DFT results

| Crystal | Functional | Remark | Maximum possible log10 k∞ at 200 °C, k∞ in s⁻¹ | Maximum possible log10 k∞ at 300 °C, k∞ in s⁻¹ | Maximum possible log10 k∞ at 400 °C, k∞ in s⁻¹ |
|---|---|---|---|---|---|
| the gas-phase reaction InMe2(SMe) → InMe2 + SMe | a collision-limit estimate on PBE0-D3(BJ) | not checked against measurements | -14.6 | -8.8 | -4.8 |
| gas-phase reaction [LiH]2 → 2 LiH | a collision-limit estimate on PBE0-D3(BJ) | not checked against measurements | -5.6 | -1.8 | 0.9 |